Simulation summary

Crystal  Symmetry  Case  Functional  Remark  Result
pristine β-Ga2O3(010)  -  C atom (bonded to 3 H and N; 2.6 Å above the adsorbate-free surface's top heavy atom; one of 5 alike) of intact adsorbed HfCp(NMe2)3, areal coverage of 0.73 per square nanometer  r2SCAN ΔSCF on r2SCAN+rVV10 geometries  its lab check passed, but had no case like this; the surface is metastable, as it has a lower form; partly dissociated, with a bond stretched by over 18%; a bond of the surface opens  C 1s binding energy (referenced to the vacuum level of the adsorbate-free surface, calibrated to one measured line) 291.36 eV
initially bare (110) surface of rutile GeO2 after exchanging 1.9 oxygen atoms per square nanometer for 2 bromine atoms apiece  -  reaction O(surface) + 2 HBr(g) → 2 Br(surface) + H2O(g), 1.07 nm² surface cell  rev-vdW-DF2//r2SCAN+rVV10  not checked against measurements; sensitive to the slab's thickness  average ΔE of reaction over the coverage range from zero to the present coverage -1.15 eV; mean ΔE_rxn from 0.9 nm⁻² up to this coverage -1.13 eV
4H-SiC  -  C(Si)–C(Si) pair, lowest-energy configuration for each charge state  DD-r2SCAN  not checked against measurements  lowest principal value of the elastic dipole tensor for q = +2, E_F = E_VBM (positive = expansive) -33.8 eV; middle principal elastic dipole moment at charge +2, Fermi level at VBM (sign convention: positive expands the crystal) -24.4 eV; elastic dipole tensor, max. principal value (q = +2, E_F at VBM, > 0 for expansion) -7.2 eV
interstitial Pt inside the layer in free-standing monolayer 2H-MoTe2  -  -  HSE  not checked against measurements  binding energy of the free neutral atom to the sheet (positive if bound) 3.20 eV
amorphous In-Zn oxide (In:Zn = 1:3)  -  O atom (bonded to 4 Zn; 2.66 Å from the defect) at interstitial H (charge -1; as a hydroxyl; nearest metals Zn at 2.3 Å, Zn at 2.4 Å, Zn at 2.5 Å, Zn at 2.5 Å and Zn at 2.5 Å)  r²SCAN  such values missed their lab check; a learned potential made the glass; it may ionize in a larger cell; metals trap two of the electrons, and in HSE06 such forms are almost never as stable as charge +1  ¹⁷O C_Q 1.96 MHz; electric field gradient asymmetry parameter 0.15
oxidation of the Si–H bond in the silicon cluster model Si(SiH3)(OH)2–H by ClO⁻ in aqueous solution  -  explicit solvation by 3 extra waters, 1 molar etchant, oxidation in more than one elementary step  LC-ωPBE-D3(BJ)/SMD//B3LYP-D4  this method missed its lab check; only the oxidant's O transfer was searched, and its Cl transfer may be much faster  Gibbs free energy of activation ΔG‡ at 25 °C for the greatest climb from the reactants or any previously reached minimum 89.3 kJ/mol; per-bond log10 TST rate (rate in s⁻¹) for 1 M etchant at T = 25 °C -2.8
aqueous conversion of [Pb(C2H7NO)(OH)]⁺ (distorted trigonal pyramidal, singlet, ligand bound by 1 alcohol OH and 1 amine N, protonated at coordinated alcohol O) to [Pb(C2H6NO)(H2O)]⁺ (trigonal pyramidal, singlet, ligand bound by 1 alcohol O and 1 amine N)  -  balanced by liquid water; ligand, in any protonation state: ethanolamine  r2SCAN-D4/SMD//B3LYP-D4 with no outer waters  not checked against measurements  standard ΔG at 25 °C -3.6 kJ/mol
wurtzite AlN  P63mc  Ag on Al's site, charge -1, spin 1/2, about C3v symmetry, nucleus: Al with 4 N at 1.84 to 1.91 Å, 4.97 Å from the atom with the most spin, mean of 3 alike  DD-PBE0 on HSE06 geometries  -  ²⁷Al quadrupolar coupling constant -3.43 MHz; Voronoi atomic spin population ρ 0.004 electrons
amorphous indium gallium zinc oxide with an atomic ratio of In:Ga:Zn = 2:3:1  -  O atom (bonded to 2 Ga and 1 Zn; 3.71 Å from the defect) at interstitial H (charge -1; as H on metal; nearest metals In at 1.7 Å, Zn at 2.7 Å, Zn at 2.9 Å, Ga at 3.3 Å and Ga at 3.8 Å)  LAK on r2SCAN geometries  such values missed their lab check; a learned potential made the glass; usually not the lowest form at this charge; includes a lasting rearrangement of the glass; the sign means little, as η is near 1  ¹⁷O C_Q 4.89 MHz
reaction CoCp(CO)2(g) + 5/2 SiH2I2(g) → CoSi2(s) + CpH(g) + 1/2 SiI2(g) + 2 CO(g) + 4 HI(g)  -  -  ωB97M-V with measured sublimation enthalpies and rev-vdW-DF2's formation energy of the solid  this method missed its lab check  ΔH_r at 298 K 1.42 eV
hexagonal La2O3  P-3m1  Si on La's site next to a vacancy of O, charge +3, at a 4-fold site of O, 6-fold site of O and a 4-fold site of O, C1 symmetry, local vibrational mode: the highest of 4  PBEsol at r2SCAN's lattice  its lab check passed, but had no case like this  wave number within the harmonic approximation 818 cm^-1
monoclinic HfO2  #14  Sn(Hf)–N(i) pair, charge +2, spin 1/2, about C1 symmetry, nucleus: Hf with 7 O at 2.06 to 2.27 Å and 1 N at 2.38 Å, 2.38 Å from the atom with the most spin  PBEsol on HSE06 geometries  -  Voronoi atomic spin population ρ -0.006 electrons
Mn substituting for Al at the coincidence interface of Al3Sc(111) with Ti-terminated TiN(111)  -  one solute atom per 0.87 nm², matched at 1:4 surface cells, rotated by 0°, TiN strained by -3.4% and -3.4%  GGA-PBEsol  not checked against measurements; an idealized interface, with no sites tried inside the TiN  ΔE_seg for the lowest-energy segregation site, bulk Al3Sc substitutional reference (negative = attractive) 0.20 eV
zircon-type HfSiO4  -  Al(Si)–B(Si) pair, charge -1, spin 1/2, about Cs symmetry, nucleus: Hf with 8 O at 2.07 to 2.31 Å, 2.31 Å from the atom with the most spin  r2SCAN on HSE06 geometries  -  Voronoi atomic spin population ρ -0.009 electrons
bare C54-TiSi2(001)  -  Ta atom (bonded to 5 N) of intact adsorbed Ta(NMe2)5, coverage 0.64 per nm²  r2SCAN ΔSCF on r2SCAN+rVV10 geometries  not checked against measurements; the thin slab distorts; the surface is metastable, as it has a lower form; at best metastable, as a reacted form is lower; a charge-transfer final state, so the main line may lie higher; less sure for a transition metal in a compound  core-level Ta 4f7/2 binding-energy shift (relative to Ta bonded to 5 N in gaseous Ta(NMe2)5, after adding the adsorbate-free surface's work function) -0.63 eV; final-state (screening) part of the Ta 4f7/2 shift (relative to Ta bonded to 5 N in gaseous Ta(NMe2)5, after adding the adsorbate-free surface's work function) -1.71 eV
amorphous HfF4  -  ligand transfer F* + Ga(CH3)3 → CH3* + GaF(CH3)2, which hands CH3 to a top Hf atom (originally bonded to 6 F), 1.39 nm² surface cell  r2SCAN+rVV10  this method missed its lab check on barriers; a higher saddle may lie on the way; one site of one small amorphous model  activation energy E_a, referenced to the adsorbed state 0.06 eV; TS energy relative to separated reactants -0.92 eV; reverse activation barrier relative to the adsorbed products 0.04 eV
GaN  -  Fe(Ga)–Sc(Ga) pair, charge +1, spin 2, about C1 symmetry, nucleus: Sc with 4 N at 2.04 to 2.13 Å, part of the defect, 3.2 Å from the atom with the most spin  r2SCAN on HSE06 geometries  not checked against measurements  C_Q(⁴⁵Sc) -7.15 MHz
amorphous indium gallium zinc oxide with an atomic ratio of In:Ga:Zn = 3:1:2  -  In atom (bonded to 6 O; 3.93 Å from the defect) (the higher in coupling of 2 such) at an O vacancy with one H 2.8 Å away (charge -1; as H on metal; the missing O was bonded to 2 In, 1 Ga and 1 Zn; the metals nearest to the vacant site are In at 1.5 Å, In at 2.1 Å, Zn at 2.2 Å, Ga at 2.2 Å and Ga at 3.4 Å)  r²SCAN  such values missed their lab check, which had only other elements; a learned potential made the glass; metals trap two of the electrons, and in HSE06 such forms are almost never as stable as charge +1  indium-115 quadrupolar coupling C_Q 390 MHz; electric field gradient asymmetry parameter 0.89
AlH(N(CH3)2)2 surface species on (110)-oriented, Al/Ru-terminated RuAl  -  -  detailed balance with unit sticking on RPBE//rev-vdW-DF2  the same calculation in rev-vdW-DF2 missed its lab check on binding energies  log10 of the rate constant for desorption in s⁻¹ at 200 °C 0.6; log10 of the rate constant for desorption in s⁻¹ at 300 °C 3.9; log10 of the rate constant for desorption in s⁻¹ at 400 °C 6.2
amorphous SiO2 with a surface OH density of 4.1 nm⁻²  -  band of the symmetric C-H stretch of CH3 bonded to N (2 modes per cell) at the reacting site before the step O-H* + (O)2Hf(C5H5)(NMe2)* → (O)3Hf(C5H5)* + HNMe2 (earlier: HfCp(NMe2)3 binds at O-H and loses NMe2 as HNMe2, then the grafted group loses NMe2 as HNMe2 to another O-H), cell area 1.5 nm²  rev-vdW-DF2  not checked against measurements; one small patch, and a learned potential made the glass  IR band intensity per simulation cell (electric field along the surface normal) 1.3 km/mol
amorphous indium gallium zinc oxide with an atomic ratio of In:Ga:Zn = 5:1:6  -  O atom (bonded to 3 In and 1 Zn at 2.00 to 2.23 Å), sample 7, generated by quenching, no defect introduced  r²SCAN  such values missed their lab check; a learned potential made the glass  ¹⁷O C_Q 2.14 MHz; electric field gradient asymmetry parameter 0.28
GaP  #216  Cu substituting for Ga at the Ga-core Lomer edge dislocation, Burgers vector 1/2⟨110⟩, line along ⟨110⟩, glide plane (001), core structure: 5/7 ring, one defect per 15.4 Å of line  r²SCAN  the crystal between the cell's cores is strongly sheared  shortest interatomic distance from Cu in the bulk crystal (charge state -2) 2.26 Å; Löwdin charge of Cu in the bulk, charge state -2 0.78 e
Ti5Si3  #193  point defect Nb(Si)  r²SCAN  not checked against measurements  dissolution energy of Nb with elemental bulk Nb and Si as reference states 3.64 eV
PH3 adsorbate on graphite(0001)  -  intact molecule, surface coverage 0.77 nm^-2  r2SCAN+rVV10  -  energy cost of deforming the surface to its adsorbed geometry 0.01 eV; adsorbate preparation energy 0.00 eV; interaction energy of adsorbate and substrate frozen in their adsorbed geometries -0.21 eV; E_c^nl contribution to E_ads -0.15 eV; ΔE_ZPE on adsorption 0.03 eV; top harmonic vibrational wavenumber of the adsorbate 2395 cm^-1